DFT results

According to r2SCAN, Zr3(AsO4)4(O2)2 in P-1 has a hull distance of 74 meV per atom, a cohesive energy Ec of 5.04 eV per atom and a ρ_calc of 3.42 g/cm^3.